{"formula": "Ni3N", "sg": "P6322", "case": "(11-20) surface, 9.2 Å film", "xc": "PBE", "DOS near EF (about ±0.2 eV) [states/eV per atom]": 0.750}
{"formula": "ordered Ta0.5Nb0.5N(11-20) surface", "sg": "No. 187", "case": "slab thickness = 8.9 Å", "xc": "PBE", "DOS near EF (about ±0.2 eV) [states/eV per atom]": 0.548}
{"formula": "MgAgN", "sg": "Pnma", "case": "(010) surface, 5.4 Å film", "xc": "vdW-DF-C09", "remark": "doubtful", "DOS near EF (about ±0.2 eV) [states/eV per atom]": 0.275}
{"formula": "BiInIr(110) surface", "sg": "No. 216", "case": "slab thickness = 11.4 Å", "xc": "PW91", "DOS near EF (about ±0.2 eV) [states/eV per atom]": 0.543}
{"formula": "ScTaGaAl", "sg": "Pmm2", "case": "(110) surface, 4.7 Å film", "xc": "PBE", "DOS near EF (about ±0.2 eV) [states/eV per atom]": 0.976}
{"formula": "TiWC2", "case": "film with its surfaces parallel to the (11-20) planes, ~8 Å thick ({110} of the parent cubic lattice), outermost Ti replaced by Hf", "xc": "SCAN", "DOS near EF (about ±0.2 eV) [states/eV per atom]": 0.433}
{"formula": "AlCuCo", "sg": "No. 216", "xc": "optB86b-vdW", "DOS near EF (about ±0.2 eV) [states/eV per atom]": 0.831, "Fermi velocity averaged over the Fermi surface [10⁵ m/s]": 3.071}
{"formula": "tetragonal rutile VO2(001) surface", "case": "slab thickness = 5.7 Å", "xc": "LDA", "DOS near EF (about ±0.2 eV) [states/eV per atom]": 0.523, "spin polarisation near the Fermi level [%]": 94.82, "largest atomic spin magnetic moment [Bohr magnetons]": 1.233}
{"formula": "Al2CoIr", "sg": "No. 225", "xc": "PBEsol", "DOS near EF (about ±0.2 eV) [states/eV per atom]": 0.399, "Fermi velocity averaged over the Fermi surface [10⁵ m/s]": 3.472}
{"formula": "AlCo2Ta", "sg": "No. 123", "xc": "PBEsol", "DOS near EF (about ±0.2 eV) [states/eV per atom]": 0.720, "Fermi velocity averaged over the Fermi surface [10⁵ m/s]": 3.742}
{"formula": "θ-TaN", "sg": "P-6m2", "case": "(11-20) surface, 4.4 Å film", "xc": "PBEsol", "DOS near EF (about ±0.2 eV) [states/eV per atom]": 1.063}
{"formula": "3R-TaS2", "xc": "r2SCAN+D3(BJ)", "DOS near EF (about ±0.2 eV) [states/eV per atom]": 0.746, "Fermi velocity averaged over the Fermi surface [10⁵ m/s]": 2.698}
{"formula": "ordered Sn0.5Ge0.25Si0.25", "sg": "No. 42", "xc": "PBEsol", "DOS near EF (about ±0.2 eV) [states/eV per atom]": 0.371, "Fermi velocity averaged over the Fermi surface [10⁵ m/s]": 9.381}
{"formula": "PbSiGe2(100) surface", "sg": "No. 31", "case": "slab thickness = 6.3 Å", "xc": "PBE", "remark": "doubtful", "DOS near EF (about ±0.2 eV) [states/eV per atom]": 0.244}
{"formula": "Mo4Ti3(110) surface", "sg": "No. 12", "case": "slab thickness = 8.5 Å", "xc": "optB88-vdW", "DOS near EF (about ±0.2 eV) [states/eV per atom]": 1.270}
{"formula": "fluorite-type CuAl2(111) surface", "case": "slab thickness = 16.5 Å", "xc": "PBEsol", "DOS near EF (about ±0.2 eV) [states/eV per atom]": 0.421}
{"formula": "Ge2Si", "sg": "No. 139", "case": "isolated sheet, layer count 3", "xc": "r2SCAN", "remark": "doubtful", "DOS near EF (about ±0.2 eV) [states/eV per atom]": 0.360}
{"formula": "NaMoO2", "sg": "R-3m", "xc": "PBEsol", "DOS near EF (about ±0.2 eV) [states/eV per atom]": 0.264, "Fermi velocity averaged over the Fermi surface [10⁵ m/s]": 6.345}
{"formula": "TiHfCN", "sg": "P4/mmm", "case": "(110) surface, 8.9 Å film", "xc": "PBEsol", "DOS near EF (about ±0.2 eV) [states/eV per atom]": 0.242}
{"formula": "delta′-NbN(10-10) surface", "sg": "No. 194", "case": "slab thickness = 10.2 Å", "xc": "r2SCAN", "DOS near EF (about ±0.2 eV) [states/eV per atom]": 0.396}
{"formula": "Ti2FeS4(001) surface", "sg": "No. 12", "case": "slab thickness = 15.0 Å", "xc": "PBEsol", "remark": "doubtful", "DOS near EF (about ±0.2 eV) [states/eV per atom]": 0.465}
{"formula": "AlNiReLu(110) surface", "sg": "No. 216", "case": "slab thickness = 6.7 Å", "xc": "PBEsol", "DOS near EF (about ±0.2 eV) [states/eV per atom]": 1.010}
{"formula": "ordered Hf0.5Ti0.5Si(010) surface", "sg": "No. 26", "case": "slab thickness = 5.1 Å", "xc": "r2SCAN", "DOS near EF (about ±0.2 eV) [states/eV per atom]": 0.976}
{"formula": "CuTi", "case": "film with its surfaces parallel to the (100) planes, t ≈ 8 Å, outermost Cu atoms replaced with Co", "xc": "PBE", "DOS near EF (about ±0.2 eV) [states/eV per atom]": 1.089, "spin polarisation near the Fermi level [%]": -17.66, "largest atomic spin magnetic moment [Bohr magnetons]": 0.852}